HSE predicts that N_O-H complex near the a-HfO2/a-InGa3Zn2O8 interface (2.3 Å into the a-InGa3Zn2O8 from interface 1) (remark: one site in one model; the glass itself may hold the carrier; the passivant doesn't stay bonded at the defect; includes a wider rearrangement of the stack; its depth differs with its charge; this method missed its lab check) has a trap energy ET − EV for the +6/+5 transition, with respect to the a-InGa3Zn2O8 valence band of 0.90 eV and a trap energy ET − EV for the +5/0 transition, with respect to the a-InGa3Zn2O8 valence band of 1.96 eV.